With r2SCAN-D4//ωB97X-D3(BJ), we obtain for gaseous PtS (name: platinum monosulfide) (remark: not checked against measurements) a vertical ionization energy of 9.45 eV and an adiabatic ionization energy of 9.45 eV.
Calculations on gaseous Hf(NH2)2 (name: diamidohafnium) with r2SCAN-D4//ωB97X-D3(BJ) (remark: not checked against measurements; the spin-orbit correction may lower a closed shell slightly too much) yield a vertical ionization energy of 6.26 eV and an adiabatic ionization energy of 5.88 eV.
Calculations on gaseous IrF3 (name: iridium trifluoride) with PBE0-D3(BJ)//ωB97X-D3(BJ) (remark: not checked against measurements) yield a vertical ionization energy of 11.05 eV and a vertical electron affinity of 2.45 eV.
With B2GP-PLYP-D3(BJ)//ωB97X-D3(BJ), we obtain for gaseous Mo(allyl) (name: (allyl)molybdenum) (remark: not checked against measurements) a vertical ionization energy of 6.62 eV, an adiabatic ionization energy of 6.08 eV and a vertical electron affinity of 0.50 eV.
With ωB97M-V//ωB97X-D3(BJ), we obtain for gaseous GaEt3 (name: triethylgallium (TEGa)) a vertical ionization energy of 8.84 eV.
With CCSD(T)//ωB97X-D3(BJ), we obtain for gaseous AsCl2(SH) (name: dichloro(sulfanyl)arsine) (remark: not checked against measurements) a vertical ionization energy of 10.06 eV, an adiabatic ionization energy of 9.72 eV, an adiabatic electron affinity of 1.81 eV and an anion vertical detachment energy of 3.37 eV.
With CCSD(T)//ωB97X-D3(BJ), we obtain for gaseous SbO2F (name: fluorodioxoantimony) (remark: not checked against measurements) a vertical ionization energy of 12.06 eV, an adiabatic ionization energy of 11.55 eV, a vertical electron affinity of 1.91 eV, an adiabatic electron affinity of 3.26 eV and an anion vertical detachment energy of 4.24 eV.
With B2GP-PLYP-D3(BJ)//ωB97X-D3(BJ), we obtain for gaseous CoBr(CO)3 (name: bromotricarbonylcobalt) (remark: not checked against measurements; a ground state's spin is unsure) a vertical ionization energy of 9.48 eV and an adiabatic ionization energy of 8.93 eV.
With PBE0-D3(BJ)//ωB97X-D3(BJ), we obtain for gaseous Ir(CO)(PF3) (name: carbonyl(trifluorophosphine)iridium) (remark: not checked against measurements) a vertical ionization energy of 8.43 eV, an adiabatic electron affinity of 2.22 eV and an anion vertical detachment energy of 2.93 eV.
Calculations on gaseous Mo(vinyl)F5 (name: pentafluoro(vinyl)molybdenum) with r2SCAN-D4//ωB97X-D3(BJ) (remark: not checked against measurements) yield a vertical ionization energy of 10.98 eV, an adiabatic ionization energy (the cation is rearranged) of 8.67 eV, a vertical electron affinity of 2.58 eV, an adiabatic electron affinity of 3.29 eV and an anion vertical detachment energy of 3.53 eV.
With PBE0-D3(BJ)//ωB97X-D3(BJ), we obtain for gaseous ZnCl(iPr-amd) (name: chloro(N,N'-diisopropylacetamidinato)zinc) (remark: not checked against measurements) a vertical ionization energy of 7.65 eV, an adiabatic ionization energy of 7.43 eV, an adiabatic electron affinity of 0.17 eV and an anion vertical detachment energy of 1.41 eV.
Calculations on gaseous GaCl(PH3) (name: chloro(phosphine)gallium) with CCSD(T)//ωB97X-D3(BJ) (remark: not checked against measurements) yield a vertical ionization energy of 9.24 eV, an adiabatic ionization energy of 8.36 eV, a vertical electron affinity of 0.07 eV, an adiabatic electron affinity of 0.18 eV and an anion vertical detachment energy of 0.35 eV.
With ωB97M-V//ωB97X-D3(BJ), we obtain for gaseous allyl (name: allyl radical) (remark: not checked against measurements) a vertical ionization energy of 8.00 eV, a vertical electron affinity of 0.35 eV and an anion vertical detachment energy of 0.48 eV.
With CCSD(T)//ωB97X-D3(BJ), we obtain for gaseous GeFCl (name: chlorofluorogermylene) a vertical ionization energy of 11.09 eV.
With CCSD(T)//ωB97X-D3(BJ), we obtain for gaseous V(SH)4 (name: tetrakis(sulfanyl)vanadium) (remark: not checked against measurements; a large triples correction) a vertical ionization energy of 8.21 eV, an adiabatic ionization energy of 7.89 eV, a vertical electron affinity of 2.25 eV, an adiabatic electron affinity of 2.72 eV and an anion vertical detachment energy of 3.12 eV.
Calculations on gaseous SiH2F2 (name: difluorosilane) with PBE0-D3(BJ)//ωB97X-D3(BJ) yield a vertical ionization energy of 12.64 eV and an adiabatic ionization energy of 11.87 eV.